[HSE06 hybrid DFT] tetragonal AlMgPt2 in P4/mmm, (110) surface, 10.2 Å film: mean density of states in a window of roughly ±0.2 eV centred on E_F = 0.317 states/eV per atom
[DFT-LDA] tetragonal Mg8SrZn4 in I4/mmm: mean density of states in a window of roughly ±0.4 eV centred on E_F = 0.410 states/eV per atom
[r2SCAN meta-GGA] Pt3Ga, (101) film, about 9 Å thick, with Ni for the outermost Pt (remark: doubtful): work function = 4.8 eV
[r2SCAN meta-GGA] rhombohedral ordered AlP0.4As0.2Sb0.4 in R3m, (11-20) surface, 8.2 Å film: EA = 4.2 eV
[MACE-MPA-0 (machine-learned potential)] monoclinic ordered HgSe0.5S0.5 in Cm: compression modulus = 43 GPa
[HSEsol+SOC] Rb2TeCl2Br4 in I4/m, (101) surface, 18.3 Å film (remark: doubtful: it includes the strain energy of another functional's geometry): surface formation energy = 0.0 J/m2
[HSE06 hybrid DFT] triclinic C6Hf2Nb7 in P1 (remark: doubtful: it includes the strain energy of another functional's geometry): formation energy per atom = -0.8 eV per atom
[r²SCAN+D3(BJ)] hexagonal FrO2Y in P63/mmc, (11-20) surface, 3.5 Å film: surface formation energy = 0.6 J/m2
[r2SCAN meta-GGA] orthorhombic BaO4SrV in Cmcm: formation energy per atom = -3.0 eV per atom
[PET-OMat-S (machine-learned potential)] tetragonal BaGe2In4 in P42/mnm: cell volume per atom = 28 Å³/atom
[PET-OMat-S (machine-learned potential)] cubic PuRh2 in Fd-3m, neutral Pu-site vacancy (V_Pu), 24-atom cell, Pu-rich: defect formation energy = 3.9 eV
[r²SCAN-L] orthorhombic B2Mo5P in Fmmm, C at the B position (C_B), 1 in 8: mean density of states in a window of roughly ±0.4 eV centred on E_F = 0.667 states/eV per atom
[LDA (VWN)] rhombohedral Co3IrSc2 in R-3m, neutral Sc antisite on the Ir site (Sc_Ir), 24-atom cell: mean density of states in a window of roughly ±0.4 eV centred on E_F = 1.207 states/eV per atom
[MACE-MPA-0 (machine-learned potential)] rhombohedral AlS2Sn in R-3m, (11-20) surface, 3.5 Å film: surface formation energy = 0.2 J/m2
[mBEEF] monoclinic Br2O2Pb4S in C2/m: direction-averaged hole mass m_h (harmonic mean) = 1.384 m_e
[r2SCAN meta-GGA] tetragonal Ge2IrTi2 in P4/mnc, (100) surface, 9.6 Å film: surface formation energy = 1.6 J/m2